When the reaction O-H* + SiMe3(NMe2) + H2O → O-SiMe3* + HNMe2 + H2O (first ligand exchange) on hydroxylated (101) surface of α-cristobalite SiO₂, 4.9 OH nm⁻², all single silanols (cell cross-section 1.63 nm² parallel to the surface) is calculated with HSE06-D3(BJ)//r2SCAN+rVV10 (remark: not checked against measurements), the joint adsorption energy of the two molecules in the pre-reaction state, bound if negative is -1.72 eV, the reaction energy from separated reactants to separated products is -1.07 eV, the E(adsorbed products) − E(separated reactants), before desorption is -2.08 eV and the total desorption energy for the two gaseous byproducts is 1.01 eV.